[r²SCAN+rVV10] LaSe2 (P21/c): electron effective mass along the b axis = 0.36 m_e, effective electron mass at 2° to the ab-plane normal = 0.36 m_e, electron effective mass in a direction tilted 2 degrees from the a axis = 0.61 m_e
[r2SCAN] Ac2CuSnO6 (C2/m): electron effective mass along the b axis = 4.7 m_e, me* along c = 6.0 m_e
[r²SCAN+U] RaMnP₂O₇ (P1̄, no. 2): conduction-band effective mass 9° off the bc-plane normal = 0.48 m_e, electron effective mass me* (16° off the b-axis) = 0.50 m_e, effective electron mass at 14° to the ab-plane normal = 0.54 m_e
[r2SCAN] lithium calcium vanadium nitride Li₃CaVN₃ (R3̄, no. 148): electron effective mass in the ab plane = 6.0 m_e, me* along c = 3.4 m_e